First-principles data

trigonal In4N3Sb (space group P3m1, no. 156) was studied in r2SCAN (remark: without LO-TO splitting), where its ω_max(Γ) equals 606 cm⁻¹.
monoclinic Ag2HgGeS3Te (space group Cm, no. 8) (+1.5% biaxial strain in the (001) plane) was studied in r2SCAN (remark: without LO-TO splitting), where its ω_max(Γ) equals 359 cm⁻¹.
Within r2SCAN, Rb2Ga2SiGe (space group P-6m2) (+3% biaxial strain in the (0001) plane, other dimensions held) (remark: without LO-TO splitting) is found to have an ω_max(Γ) of 314 cm⁻¹.
Within MACE-MPA-0 (machine-learned potential), monoclinic PbSb2O6 (space group C2/m, no. 12) (remark: without LO-TO splitting) is found to have an ω_max(Γ) of 709 cm⁻¹.
Pt5GaP (space group P4/mmm) (-4.5% uniaxial strain along [110], other dimensions held) was studied in SevenNet-l3i5 (machine-learned potential) (remark: without LO-TO splitting), where its ω_max(Γ) equals 368 cm⁻¹.
Within PBEsol, BaHfAs2 (space group R-3m) (remark: without LO-TO splitting) is found to have an ω_max(Γ) of 195 cm⁻¹.
Within PBEsol, monoclinic NiTi (space group P21/m, no. 11) (+1% uniaxial strain along [100]) (remark: without LO-TO splitting) is found to have an ω_max(Γ) of 254 cm⁻¹.
monoclinic Lu2In2Se5S (space group Cm, no. 8) was studied in PET-OMAD-S+D3(BJ) (machine-learned potential) (remark: without LO-TO splitting), where its ω_max(Γ) equals 300 cm⁻¹.
β-Sn (+0.5% uniaxial strain along [100]) was studied in optB88-vdW (remark: without LO-TO splitting), where its ω_max(Γ) equals 104 cm⁻¹. Experimentally, unstrained Sn (β-Sn, I41/amd) has a highest zone-centre phonon of 132.5 cm⁻¹ (Γ5 mode, neutron scattering).
Within PET-MAD-S 1.6 (machine-learned potential), tetragonal ScAuAg (space group I4mm, no. 107) (+2% uniaxial strain along [110], other dimensions held) (remark: without LO-TO splitting) is found to have an ω_max(Γ) of 213 cm⁻¹.
trigonal GaBAs2 (space group P3m1, no. 156) was studied in r2SCAN (remark: without LO-TO splitting), where its ω_max(Γ) equals 637 cm⁻¹.
tetragonal Sc3GaN4 (space group I4/mmm, no. 139) (at 2.5 GPa) was studied in PBEsol (remark: without LO-TO splitting), where its ω_max(Γ) equals 566 cm⁻¹.
Within PET-MAD-S 1.6+D3(BJ) (machine-learned potential), InAl3Sb2As2 (space group Cm) (+1.6% biaxial strain in the (010) plane, other dimensions held) (remark: without LO-TO splitting) is found to have an ω_max(Γ) of 342 cm⁻¹.
orthorhombic Ca4SeTe3 (space group Cmmm, no. 65) (+1.5% uniaxial strain along [010]) was studied in r2SCAN (remark: without LO-TO splitting), where its ω_max(Γ) equals 238 cm⁻¹.
Within PBEsol, monoclinic AsSO3F (space group P21/m, no. 11) (remark: without LO-TO splitting) is found to have an ω_max(Γ) of 999 cm⁻¹.
Within r2SCAN, rhombohedral CdNiC2O6 (space group R-3, no. 148) (+2% biaxial strain in the (0001) plane, other dimensions held) (remark: without LO-TO splitting) is found to have an ω_max(Γ) of 1391 cm⁻¹.